According to r2SCAN+rVV10, the reaction C2H5O* + H2 → EtOH + H* at a full inhibitor layer of ethanol (bound by EtOH → C2H5O* + ½ H2; 6.7 per nm²) on TiN(100) (clean surface) (1.78 nm² cell) has a Bader charge of the reacting Ti atom at the transition state of 1.99 e and a Bader charge of the reacting O atom at the transition state of -1.15 e.
According to r2SCAN+rVV10, the etch step *TiCl + HCl(g) → *TiCl-Cl + H (on 1 O) (HCl splitting its H-Cl bond) on chlorinated rutile TiO2(110), with 2.6 terminal Cl and 2.6 bridging Cl per nm² (1.15 nm² cell) (remark: includes the strain of a crowded layer; sensitive to the slab's thickness; the saddle covers only a later part of the step) has a Bader charge of the reacting Ti atom at the transition state of 2.33 e, a Bader charge of the reacting O atom at the transition state of -1.06 e, a Bader charge of the reacting Cl atom at the transition state of -0.43 e and a Bader charge of the reacting H atom at the transition state of 0.45 e.
At the r2SCAN+rVV10 level, the reaction O-H* + TiF4 → O-TiF3* + HF (first ligand exchange) on (101) face of α-cristobalite (SiO₂) bearing 4.9 single silanols (≡Si–OH) per square nanometre (1.63 nm² cell) (remark: charges from the smooth valence density) shows a Bader charge on the reacting Ti atom in the transition state of 2.46 e and a Bader charge on the reacting F atom in the transition state of -0.71 e.